First-principles data

| Crystal | Space group | Case | Functional | Mean specific surface energy [J m-2] | Mean direction-averaged surface stress (tensile positive) [N/m] |
|---|---|---|---|---|---|
| NdRh2Ge2(101) surface | No. 139 | outermost layer Nd, subsurface Rh and, on the other side, outermost layer Rh, subsurface Ge | r²SCAN | 1.63 | 1.0 |
| MgPt7Ge2(101) surface | No. 139 | outermost layer half a plane of Pt, subsurface Mg and, on the other side, outermost layer half a plane of Pt, subsurface Pt and Ge | r²SCAN | 1.72 | 1.2 |
| YScPt2Ga4(100) surface | No. 38 | outermost layer Ga, subsurface ScPt and, on the other side, outermost layer Ga, subsurface YPt | r²SCAN | 1.57 | 1.7 |
| Zr2WSi2 | P4/mbm | (110) surface, ending in half a plane of Si over Zr and, on the other side, ending in half a plane of Si over Zr2Si2 | r²SCAN | 2.57 | 2.5 |